{"compound": "surface reaction Rh(CH₂CHCH₂)(CO)₂_ads → Rh(CH₂CHCH₂)(CO)_ads + CO_ads over Rh(100)", "method": "rev-vdW-DF2", "remark": "this method puts whole depositions too far uphill", "reaction energy relative to isolated adsorbed species, without coadsorbate interactions [eV]": -0.24}
{"compound": "*RuCl(CO)₃ + *AlH₃Cl → *RuHCl(CO)₃ + *AlH₂Cl on the mixed Al/Ru-terminated RuAl(110) surface", "method": "RPBE//rev-vdW-DF2", "remark": "this method puts whole depositions too far uphill", "reaction energy relative to isolated adsorbed species, without coadsorbate interactions [eV]": -0.52}